Calculated properties

CsCl-type TiCu | r2SCAN meta-GGA | bulk modulus 140 GPa
tetragonal Pb2RuNbO6 (P4/mmm) | SevenNet-l3i5 (machine-learned potential) | bulk modulus 162 GPa
orthorhombic TaSi5Ge6 (Pmm2) | PET-OMAD-S (machine-learned potential) | bulk modulus 76 GPa
orthorhombic ordered Au3Sn0.5Ge0.5 (Pmm2) | PET-OMAD-S (machine-learned potential) | bulk modulus 126 GPa